- cubic Laves phase UOs$_{2}$: r²SCAN ħω_p 2.68 eV, rms band velocity at the Fermi level 2.02 ×10⁵ m/s, λ × ρ$_{0}$ 15.6 ×10⁻¹⁶ Ω m², transport spin polarization 5 %
- FrCm$_{2}$Cl$_{8}$ in Cmmm, orthorhombic: r²SCAN+rVV10 ħω_p 2.17 eV, rms band velocity at the Fermi level 10.8 ×10⁵ m/s, λ × ρ$_{0}$ 113 ×10⁻¹⁶ Ω m², minimum plasma energy ħω_p 0.03 eV, max. plasma freq. 3.75 eV, ρλ product along the best axis 37.7 ×10⁻¹⁶ Ω m²
- Sc$_{8}$Ge$_{3}$Te$_{4}$S in R$\bar{3}$m, rhombohedral: r²SCAN ħω_p 3.08 eV, rms band velocity at the Fermi level 4.97 ×10⁵ m/s, λ × ρ$_{0}$ 26.8 ×10⁻¹⁶ Ω m², minimum plasma energy ħω_p 2.58 eV, max. plasma freq. 3.30 eV, ρλ product along the best axis 24.0 ×10⁻¹⁶ Ω m²
- MgFePt6 in P4/mmm: r²SCAN ħω_p 5.26 eV, rms band velocity at the Fermi level 4.58 ×10⁵ m/s, λ × ρ$_{0}$ 8.95 ×10⁻¹⁶ Ω m², minimum plasma energy ħω_p 4.94 eV, max. plasma freq. 5.41 eV, ρλ product along the best axis 8.65 ×10⁻¹⁶ Ω m²
- TiTe$_{2}$ in R$\bar{3}$m, rhombohedral: r²SCAN+rVV10 ħω_p 2.51 eV, rms band velocity at the Fermi level 4.14 ×10⁵ m/s, λ × ρ$_{0}$ 35.9 ×10⁻¹⁶ Ω m², minimum plasma energy ħω_p 0.67 eV, max. plasma freq. 3.04 eV, ρλ product along the best axis 25.0 ×10⁻¹⁶ Ω m²
- Ho$_{2}$CdGe$_{2}$ in P4/mbm, tetragonal: r²SCAN ħω_p 2.98 eV, rms band velocity at the Fermi level 5.19 ×10⁵ m/s, λ × ρ$_{0}$ 30.3 ×10⁻¹⁶ Ω m², minimum plasma energy ħω_p 2.67 eV, max. plasma freq. 3.51 eV, ρλ product along the best axis 20.3 ×10⁻¹⁶ Ω m²
- V3Ir2Ga3 in P-62m: r²SCAN ħω_p 1.94 eV, rms band velocity at the Fermi level 1.86 ×10⁵ m/s, λ × ρ$_{0}$ 26.3 ×10⁻¹⁶ Ω m², minimum plasma energy ħω_p 1.36 eV, max. plasma freq. 2.76 eV, ρλ product along the best axis 12.7 ×10⁻¹⁶ Ω m²
- CsBa$_{2}$SnS$_{4}$ in Cmcm, orthorhombic: r²SCAN+rVV10 ħω_p 2.20 eV, rms band velocity at the Fermi level 11.0 ×10⁵ m/s, λ × ρ$_{0}$ 112 ×10⁻¹⁶ Ω m², minimum plasma energy ħω_p 0.03 eV, max. plasma freq. 3.81 eV, ρλ product along the best axis 37.2 ×10⁻¹⁶ Ω m²
- TaNb$_{2}$Au$_{2}$ in I4/mmm, tetragonal: r²SCAN ħω_p 4.14 eV, rms band velocity at the Fermi level 4.16 ×10⁵ m/s, λ × ρ$_{0}$ 12.6 ×10⁻¹⁶ Ω m², minimum plasma energy ħω_p 3.11 eV, max. plasma freq. 4.57 eV, ρλ product along the best axis 10.8 ×10⁻¹⁶ Ω m²
- La$_{5}$Sn$_{3}$ in I4/mcm, tetragonal: r²SCAN ħω_p 1.90 eV, rms band velocity at the Fermi level 2.30 ×10⁵ m/s, λ × ρ$_{0}$ 36.8 ×10⁻¹⁶ Ω m², minimum plasma energy ħω_p 1.33 eV, max. plasma freq. 2.69 eV, ρλ product along the best axis 21.3 ×10⁻¹⁶ Ω m²
- Mg$_{5}$TiPd$_{6}$ in Cmmm, orthorhombic: r²SCAN ħω_p 4.62 eV, rms band velocity at the Fermi level 5.34 ×10⁵ m/s, λ × ρ$_{0}$ 13.5 ×10⁻¹⁶ Ω m², minimum plasma energy ħω_p 3.29 eV, max. plasma freq. 5.35 eV, ρλ product along the best axis 10.8 ×10⁻¹⁶ Ω m²
- Li$_{5}$Ca$_{7}$Sn$_{11}$ in Cmcm, orthorhombic: r²SCAN ħω_p 2.14 eV, rms band velocity at the Fermi level 3.91 ×10⁵ m/s, λ × ρ$_{0}$ 45.9 ×10⁻¹⁶ Ω m², minimum plasma energy ħω_p 0.64 eV, max. plasma freq. 3.46 eV, ρλ product along the best axis 18.5 ×10⁻¹⁶ Ω m²
- Sr2MgPt2Al in Ibam: r²SCAN ħω_p 3.65 eV, rms band velocity at the Fermi level 4.84 ×10⁵ m/s, λ × ρ$_{0}$ 20.1 ×10⁻¹⁶ Ω m², minimum plasma energy ħω_p 2.27 eV, max. plasma freq. 4.22 eV, ρλ product along the best axis 15.5 ×10⁻¹⁶ Ω m²
- YFeAl5 in P4/mmm: r²SCAN ħω_p 2.66 eV, rms band velocity at the Fermi level 4.07 ×10⁵ m/s, λ × ρ$_{0}$ 30.0 ×10⁻¹⁶ Ω m², minimum plasma energy ħω_p 2.62 eV, max. plasma freq. 2.75 eV, ρλ product along the best axis 27.5 ×10⁻¹⁶ Ω m²
- NbIrZn in P-62m: r²SCAN ħω_p 3.68 eV, rms band velocity at the Fermi level 3.21 ×10⁵ m/s, λ × ρ$_{0}$ 13.0 ×10⁻¹⁶ Ω m², minimum plasma energy ħω_p 3.18 eV, max. plasma freq. 4.51 eV, ρλ product along the best axis 8.41 ×10⁻¹⁶ Ω m²
- Hf$_{3}$P$_{2}$ in Pnma, orthorhombic: r²SCAN ħω_p 2.42 eV, rms band velocity at the Fermi level 3.15 ×10⁵ m/s, λ × ρ$_{0}$ 29.4 ×10⁻¹⁶ Ω m², minimum plasma energy ħω_p 2.09 eV, max. plasma freq. 2.79 eV, ρλ product along the best axis 26.9 ×10⁻¹⁶ Ω m²